NaPdInF6 (space group P-31c) by r2SCAN -> other spins edge below the valence band top 0.33 eV, other spins edge above the conduction band bottom 1.14 eV